DFT results

| crystal | symmetry | system | theory | remark | result |
|---|---|---|---|---|---|
| FeNi3Al4 | P4/mmm | +1.2% biaxial strain in the (100) plane | DFT-r2SCAN | without LO-TO splitting | top optical phonon 370 cm-1 |
| YBaSb | P4/nmm, No. 129 | - | SOGGA | - | volume 34.1 Å³/atom |
| MgTiN2 | R-3m | - | DFT-HSE06 | - | calculated smallest direct gap 2.587 eV |
| high-temperature tetragonal NbPO5 | - | +1.6% biaxial strain in the (100) plane, other dimensions held | SevenNet-0+D3(BJ) (machine-learned potential) | - | lowest optical phonon at the zone centre (negative if imaginary) 47.78 cm⁻¹ |
| W3NbTa2 | P4/mmm, No. 123 | - | PBEsol+DMFT | - | largest lasting moment of a d shell in the paramagnet 0.049 μB; largest instantaneous moment of a d shell 1.703 μB; mass enhancement of the quasiparticles 1.011 |
| tetragonal perovskite TiPbO3 | - | - | r2SCANh | - | calculated band gap 2.88 eV |
| AlGa5P4As2 | P3m1, No. 156 | +2% uniaxial strain along [11-20], other dimensions held | DFT-PBEsol | - | energy relative to the unstrained cell 3.549 meV/atom; uniaxial stress, positive in tension 2.628 GPa |
| W6B3C | Amm2, No. 38 | - | rVV10 | - | density of states within about 0.2 eV of the Fermi level 0.525 states/eV per atom |
| AgRu | Pm-3m, No. 221 | - | GW (G0W0@PBEsol) | - | density of states within about 0.2 eV of the Fermi level 1.407 states/eV per atom; mean Fermi velocity 3.630 10⁵ m/s |
| hexagonal close-packed Al | - | -0.8% uniaxial strain along [0001] | EAM (force field) | - | lowest optical phonon at the zone centre (negative if imaginary) 134.5 cm⁻¹ |
| Y6WO12 | R-3 | -1.2% uniaxial strain along [0001] | DFT-HSE06 | - | calculated band gap 4.68 eV |
| Si2SnGe | Cc, No. 9 | +2% uniaxial strain along [001], other dimensions held | MS-PBEl | - | calculated band gap 0.78 eV |